Calculated properties

[r2SCAN] beta-MoB2 [R-3m, No. 166], Al in dilute solid solution (remark: it replaces Mo; with a chemical potential of -1.35 eV for the replaced atom): ΔH_sol (elemental solute reference) = 0.27 eV